We ran r²SCAN+rVV10 on GaEt3 adsorbed on amorphous Al2O3 with 7.2 F per nm² (molecular adsorption, coverage 0.90 nm⁻²) (remark: one small patch, and a learned potential made the glass; the surface is metastable, as it has a lower form; a bond of the surface opens) and found that its shortest bond from adsorbate Ga to surface O is 2.16 Å, its shortest bond from adsorbate C to surface Al is 2.08 Å, its largest change in Ga-C bond length on adsorption is 0.300 Å, its largest change in C-C bond length on adsorption is 0.013 Å and its largest change in C-H bond length on adsorption is -0.011 Å.